First-principles data

formula  system  theory  remark  bond length F-Al [Å]  hydrogen-bond length from H to its acceptor (accepted from O) [Å]
F-terminated amorphous Al2O3 (7.2 F nm⁻²)  surface F atom (bonded to Al; accepting an H bond from O; 0.3 Å above the adsorbate-free surface's top heavy atom) beside intact adsorbed H2O2, adsorbed at a surface density of 0.90 × 10¹⁴ per cm²  r²SCAN+rVV10  one small patch, and a learned potential made the glass; the surface is metastable, as it has a lower form; a bond of the surface opens  1.68  1.70